Calculated properties

| Crystal | Space group | Method | Remark | Result |
|---|---|---|---|---|
| 3R-RhAgO<sub>2</sub> | - | DFT (r2SCAN) | - | ΔE vs. competing phases 0 meV per atom |
| AlRhFeTi | F-43m | hybrid DFT (HSE06) | - | theoretical band-gap energy 1.3 eV |
| Hf<sub>2</sub>CN | P4/mmm | the Boltzmann equation for a metal (r2SCAN, scaled by Ziman's formula, with PBEsol's spin-orbit correction) | - | r2SCAN Ziman electron-phonon resistivity at 77 K, SOC-corrected where applicable 1.33 μΩ-cm |
| Mg<sub>2</sub>Si<sub>5</sub>N<sub>8</sub> (001) surface | Cc | DFT (r2SCAN) | may be polar | E<sub>surf</sub> 2.5 J m⁻² |